Computed values

## an O vacancy near the interface of amorphous HfO2 on monolayer WSe2, 2.0 Å into the amorphous HfO2 from interface 2, at a site bonded to 3 Hf
TASK results
remark: one site in one model; shallow levels aren't counted; the defect moves or rebonds away from this site; a lower structure may be missing
stable charge with the Fermi level at the VBM of monolayer WSe2: 2 e
stable charge with the Fermi level at the CBM of monolayer WSe2: 0.00 e